First-principles data

BEEF-vdW, on RPBE's structures run on BaYMg₁₇ (R3m), (101̄1) face finished: BEEF-vdW-computed energy of adsorption for OH = -1.94 eV, Cl adsorption energy (BEEF-vdW) = -2.45 eV, BEEF-vdW adsorption energy difference E_ads(Cl) − E_ads(OH) = -0.50 eV
BEEF-vdW, on RPBE's structures run on Sc₂Cu₅Ga₃ (Cmc2₁), (001) face finished: BEEF-vdW-computed energy of adsorption for OH = -1.94 eV, Cl adsorption energy (BEEF-vdW) = -2.55 eV, BEEF-vdW adsorption energy difference E_ads(Cl) − E_ads(OH) = -0.61 eV
BEEF-vdW, on RPBE's structures run on Pd₆CuZn₂ (P4₂/mnm), (301) face finished: BEEF-vdW-computed energy of adsorption for OH = 0.32 eV, BEEF-vdW-computed energy of adsorption for OOH = 3.57 eV, ΔΔE_ads(OH − OOH) calculated with BEEF-vdW = -3.25 eV
BEEF-vdW, on RPBE's structures run on Pd₆CuGa₂ (P4₂/mnm), (301) face finished: BEEF-vdW-computed energy of adsorption for OH = 0.17 eV, BEEF-vdW-computed energy of adsorption for OOH = 3.40 eV, ΔΔE_ads(OH − OOH) calculated with BEEF-vdW = -3.23 eV
BEEF-vdW, on RPBE's structures run on Mn₂Pd₆Cu (P4₂/mnm), (301) face finished: BEEF-vdW-computed energy of adsorption for OH = 1.21 eV
BEEF-vdW, on RPBE's structures run on YMg₃Ru (Pnma), (101) face, slab: large finished: BEEF-vdW-computed energy of adsorption for OH = -2.10 eV